Calculations on Rb4KNaLi2Te4 (space group I-42m) with PBEsol (remark: without LO-TO splitting) yield a highest optical phonon frequency at Γ of 239 1/cm.
Calculations on C8H20AsLiO4 (space group C2/c) (at 6 GPa) with SevenNet-l3i5+D3(BJ) (machine-learned potential) (remark: without LO-TO splitting) yield a highest optical phonon frequency at Γ of 3200 1/cm.
With rVV10, we obtain for ReSnS₄ (space group C2/m, monoclinic) (remark: without LO-TO splitting) a highest optical phonon frequency at Γ of 336 1/cm.
Calculations on PtCo₃Mn₄ (space group P4/mmm, tetragonal) with PET-OMat-S (machine-learned potential) (remark: without LO-TO splitting) yield a highest optical phonon frequency at Γ of 295 1/cm.
With PET-OMAD-S (machine-learned potential), we obtain for Ba₄N₂HCl (space group R3̄m, rhombohedral) (remark: without LO-TO splitting) a highest optical phonon frequency at Γ of 696 1/cm.
Calculations on BiZrSr₂O₆ (space group P2₁/c, monoclinic) with MACE-MPA-0 (machine-learned potential) (remark: without LO-TO splitting) yield a highest optical phonon frequency at Γ of 657 1/cm.
Calculations on GaBaSiF (space group P4/nmm, tetragonal) with PET-MAD-S 1.6 (machine-learned potential) (remark: without LO-TO splitting) yield a highest optical phonon frequency at Γ of 315 1/cm.
With PET-OMat-S (machine-learned potential), we obtain for TiPbZnMgO₆ (space group R3, rhombohedral) (remark: without LO-TO splitting) a highest optical phonon frequency at Γ of 651 1/cm.
With PET-OMat-S (machine-learned potential), we obtain for Hf₂AlKO₆ (space group Amm2, orthorhombic) (remark: without LO-TO splitting) a highest optical phonon frequency at Γ of 893 1/cm.
With GFN1-xTB (tight binding), we obtain for SnGe₁₂C₃ (space group Pm, monoclinic) (remark: without LO-TO splitting) a highest optical phonon frequency at Γ of 511 1/cm.
Calculations on NaLiZnTe2 (space group P3m1) with SevenNet-0+D3(BJ) (machine-learned potential) (remark: without LO-TO splitting) yield a highest optical phonon frequency at Γ of 290 1/cm.
With HSE06, we obtain for Ga₂Cu₂Sr (space group P4/nmm, tetragonal) (remark: without LO-TO splitting) a highest optical phonon frequency at Γ of 198 1/cm.